Simulation summary

compound & case & method & remark & adsorption energy for molecular (undissociated) adsorption, negative if favorable [eV] \\
\hline
methylated amorphous SiO2 as a model for SiOCH, with 2.8 Si–CH3 nm⁻² and 1.4 OH nm⁻² & bis(ethylcyclopentadienyl)ruthenium adsorbed on a full inhibitor layer of butyltrihydroxysilane (bound by Si(nBu)(OH)3 → SiC4H11O3* + H*; 2.8 per nm²), 1.45 nm² cell & rev-vdW-DF2//r²SCAN+rVV10 & not checked against measurements; one patch of a glass that a learned potential made; the slab may have a lower form & -0.77 \\
a-Si3N4 slab terminated by NH2 (4.3 nm⁻²) and NH (4.3 nm⁻²) & H2O adsorbed on a full inhibitor layer of trichloro(propyl)silane (bound by Si(nPr)Cl3 + H* → SiC3H7Cl2* + HCl; 2.6 per nm²), 1.16 nm² cell & ωB97M-V//r²SCAN+rVV10 & r2SCAN+rVV10 missed its lab check on layers' densities and losses; one patch of a glass that a learned potential made; the slab has a lower form & -0.36 \\
clean W(110) surface & HfCl4 adsorbed on a full inhibitor layer of benzaldehyde (bound by benzaldehyde → C7H5O* + ½ H2; 2.0 per nm²), less one molecule per cell,, 1.48 nm² cell & r²SCAN+rVV10 & not checked against measurements & -2.98 \\